First-principles data

theta-aluminum(III) oxide, S<sub>i</sub> migration, path: the lowest for long-range travel along one line, charge -2; r2SCAN meta-GGA (remark: a rival form or path lies close; not checked against measurements); migration barrier at a hydrostatic volumetric strain of -1.5%: 1.789 eV; migration barrier at a hydrostatic volumetric strain of +1.5%: 1.719 eV; diffusion barrier at +2% equibiaxial strain in the (001) plane: 1.360 eV; E<sub>m</sub> under [100] uniaxial stress at -1% strain: 1.932 eV; E<sub>m</sub> under [100] uniaxial stress at +1% strain: 1.570 eV